DFT results

When the tin-oxo resist model compound Sn(CH3)(OH)2-OSn(OH)2CH3 undergoing Sn–O cleavage by HF in aqueous medium (3 added explicit waters, c(etchant) = 1 mol/L, via initial addition of the new group to the metal) is calculated with ωB97M-V/C-PCM//B3LYP-D4 (remark: this method missed its lab check; the change with temperature is unreliable; the metal has fewer neighbors than in many solids, so may react far more easily than its film; the metal may hold too few waters; ωB97M-V's barriers on metals are below measured ones; forms with a further bridge, which can be much lower, were left out), the log₁₀(k_TST/s⁻¹) per bond (80 °C, [etchant] = 1 M) is 8.7.
When an O atom (bonded to 3 In; 3.38 Å from the defect) at an O vacancy with one H 3.0 Å away (charge -1; as H on metal; the missing O was bonded to 2 In and 1 Zn; the metals nearest to the vacant site are In at 1.4 Å, In at 2.4 Å, Zn at 2.6 Å, Ga at 3.1 Å and In at 3.7 Å) in InGaZnO4 in a low-density amorphous state at 4.75 g/cm³ is calculated with HSE06 on r2SCAN geometries (remark: such values missed their lab check; a learned potential made the glass; metals trap two of the electrons, and in HSE06 such forms are almost never as stable as charge +1), the ¹⁷O NMR quadrupolar coupling parameter C_Q is 6.03 MHz.
When an O atom (bonded to 1 In, 1 Ga and 1 Zn at 1.85 to 2.16 Å) in amorphous oxide with a metal composition of In:Ga:Zn = 2:1:3 (no defects, quench #5) is calculated with LAK on r2SCAN geometries (remark: such values missed their lab check; a learned potential made the glass), the ¹⁷O NMR quadrupolar coupling parameter C_Q is 4.79 MHz.
When [Zn(H2PO4)3(H2O)3]⁻(aq) (octahedral, singlet, ligand bound by 2 phosphoryl O and 1 phosphoryl OH, protonated at coordinated phosphoryl O and phosphoryl O ×5; ligand, in any protonation state: phosphate) is calculated with B3LYP-D4/C-PCM with no outer waters, the O–H bond length for the most positively charged H is 0.973 Å, the zero-point vibrational energy (ZPVE) is 507.4 kJ mol⁻¹ and the coordination number of zinc is 6.